Simulation summary

Q: What does r2SCAN+D3(BJ) give for a sheet of InGaS₃ [Cmc2₁] (1-layer slab)?
A: The electron effective mass is 0.41 m_0.